Calculated properties

* Mg₂Ir₅B₂As in P4/mbm, temperature: 1600: PET-MAD max(αa, αb, αc) − min(αa, αb, αc) for 300–1600 K (MD, universal ML potential) 25.7 ×10⁻⁶ K⁻¹